Q: What does MACE-MPA-0 (machine-learned potential) give for Cu4As in I4/m?
A: The lowest zone-centre optic mode frequency (negative when imaginary) is 106.8 cm-1.